Formula & Method & Shortest O-O distance [Å] & Smallest O-Zr interatomic separation [Å] & Shortest Zr-Zr distance [Å] \\
\hline
the (-101) twin boundary in monoclinic ZrO2 & r2SCAN & 2.51 & 2.05 & 3.32 \\